Simulation summary

We ran r2SCAN-L on a neutral Hf vacancy in HfZr2MoC4 (space group R3m) (32-atom cell, from the pure elements) (remark: doubtful: it includes the strain energy of another functional's geometry) and found that its formation enthalpy is 7.54 eV. We ran HSEsol on the (10-10) surface of SrSn2Se3 (space group P-3m1) (3.7 Å film) and found that its calculated min. direct gap is 1.027 eV. We ran r2SCAN meta-GGA on TlCoCl3 (space group P63/mmc) and found that its atomic volume is 24.5 Å³/atom. We ran r2SCAN meta-GGA on Vac$_{Rh}^{0}$ (site 2 of 4) in Sc$_{3}$Rh$_{7}$P$_{4}$ (space group #12) (28-atom cell) and found that its mean outward displacement of first-shell atoms from the defect site is -0.050 Å and its largest host-atom relaxation distance is 0.151 Å.